Simulation summary

crystal	symmetry	system	functional	remark	a_iso(⁹¹Zr) [MHz]
monoclinic zirconium(IV) oxide	P21/c	gold dopant on a zirconium site, charge 0, spin 1/2, about C1 symmetry, nucleus: Zr with 7 O at 2.08 to 2.18 Å, 2.08 Å from the atom with the most spin	DD-PBE0 on HSE06 geometries	this charge is never the stable one; the isotropic part is numerically unsure by about 3 MHz; the isotropic part lacks core polarization	12.8